DFT results

MoF$_5$* on Si-precovered Mo(110), 10.7 Si nm⁻², slab area 1.12 × 10⁻¹⁴ cm² per cell
functional: rev-vdW-DF2
remark: this method missed its lab check on clean surfaces; a ligand has nearly left the adsorbed molecule; an adsorbed state may be short-lived; it may split as it lands
adsorption energy difference from the bare surface (positive if weaker): 1.56 eV